DFT results

Crystal, Space group, System, experiment, Functional, Remark, Result
α-PbF2, -, "(010)-oriented surface, 5.8 Å slab", -, LAK, -, IP 6.3 eV
orthorhombic HfRuTiN3, No. 44, "(010)-oriented surface, 8.3 Å slab", -, rev-vdW-DF2, -, E_vac − E_CBM 3.8 eV
wurtzite ZnSe, No. 186, -, band gap 2.83 eV (wurtzite), r2SCAN+D4, -, calculated energy gap 1.9 eV
RbBr, -, "(001) film, about 10 Å thick", -, hybrid DFT (HSE06), -, calculated energy gap 5.4 eV
Ga2TeSe, -, "neutral antisite tellurium on the gallium sublattice (Te(Ga)) (next to 1 Ga and 3 Te) in a sheet, supercell size: 36 atoms", -, DFT-PBEsol, -, "thickness between the outermost atoms 5.794 Å; avg. 1NN radial relaxation around the defect (+ outward, − inward) 0.242 Å; maximum host-atom displacement 0.911 Å"
rhombohedral In7P2As5, No. 160, "neutral vacant indium site (Va(In)) (site 2 of 7), supercell size: 42 atoms", -, DFT-PBEsol, -, calculated gap between the highest occupied and lowest unoccupied levels 0.000 eV
CrNbO4, I-4m2, "(100) surface, 7.7 Å film", -, hybrid DFT (HSE06), doubtful: this k-mesh is coarse for a metal, IP 6.9 eV
trigonal HfZr, No. 164, -, -, DFT (r2SCAN), -, calculated energy gap 0.0 eV